First-principles data

Mg$_{2}$Cu$_{5}$Ga$_{4}$ (Fmmm, No. 69), neutral antisite Cu on the Mg sublattice, 33-atom cell, μ$_{i}$ = μ$_{i}$(pure element) | PBEsol | E$_{f}$: 0.85 eV
TiFeCoGa (F$\bar{4}$3m, No. 216), neutral vacant Fe site, 32-atom cell, μ$_{i}$ = μ$_{i}$(pure element) | PET-OMat-S (machine-learned potential) | E$_{f}$: 0.80 eV